| compound | symmetry | system | functional | remark | result | experiment |
|---|---|---|---|---|---|---|
| TiMoNi2Zn2 | P-3m1 | - | SevenNet-0 (machine-learned potential) | without LO-TO splitting | highest Γ-point phonon frequency 226 cm^-1 | - |
| Sc2PBi | P63/mmc | +0.5% (11-20) biaxial strain | PET-OMAD-S (machine-learned potential) | without LO-TO splitting | highest Γ-point phonon frequency 334 cm^-1 | - |
| TiPt6Pd | P4/mmm | +1% (001) biaxial strain | HSE06 | - | mean atomic volume 15.1 Å³ per atom | - |
| Mn3Co4Ge | I4/mmm | -0.8% (100) biaxial strain | GGA-PBEsol | without LO-TO splitting | highest Γ-point phonon frequency 313 cm^-1 | - |
| 15R-zinc sulphide | R3m | +3.6% strain along the [11-20] axis, no transverse cell relaxation | HSE06 | - | computed direct band gap 3.228 eV | unstrained ZnS (cubic, F-43m): band gap = 3.8 eV (single crystal) |
| 2H-niobium disulfide | - | under +4.5% shear between [1-100] and [0001] | MS1 | - | average DOS within approximately ±0.2 eV of the Fermi level 0.886 states/eV per atom | - |
| V3Ir5 | Amm2 | - | optB86b-vdW | - | mean atomic volume 13.8 Å³ per atom | - |
| HfPtNi2 | P4/mmm | on the lattice of HfPtPd2 | r²SCAN | without LO-TO splitting | highest Γ-point phonon frequency 157 cm^-1 | - |
| SbAlNP | P2221 | - | LDA | - | average DOS within approximately ±0.2 eV of the Fermi level 0.144 states/eV per atom | - |
| RbNa2P | R-3m | - | BEEF-vdW | - | mean atomic volume 31.4 Å³ per atom | - |
| TaB | Cmcm | +1.6% biaxial strain in the (001) plane, other dimensions held | rSCAN | - | average DOS within approximately ±0.2 eV of the Fermi level 0.216 states/eV per atom; average v_F 6.463 10⁵ m/s | - |
| NiSnF6 | R-3 | -1% uniaxial strain along [0001] | LAK | - | total magnetic moment per atom 0.25 μ_B/atom | - |
| IrRhPt10 | C2/m | +3% (001) biaxial strain | r²SCAN | without LO-TO splitting | highest Γ-point phonon frequency 191 cm^-1 | - |
| CsCl-type ruthenium aluminide | - | -4.5% strain along the [111] axis, no transverse cell relaxation | CHGNet 0.3.0 (machine-learned potential) | without LO-TO splitting | highest Γ-point phonon frequency 240 cm^-1 | - |
| Hf2TiAlC4 | Pmmm | - | r²SCAN | - | mean atomic volume 11.4 Å³ per atom | - |
| MgV2Br6 | C2/m | - | rVV10 | not the ground state; without LO-TO splitting | highest Γ-point phonon frequency 264 cm^-1 | - |